Calculations on Ni1 O6 Ru1 Sr2 [Fm-3m, No. 225] with r²SCAN+U yield a shear modulus of 73.7 GPa, a Young's modulus of 191 GPa, a Poisson ratio of 0.29, a density of 5.95 g/cm³, a hydrostatic bulk modulus of 154 GPa and a universal anisotropy index of 0.03.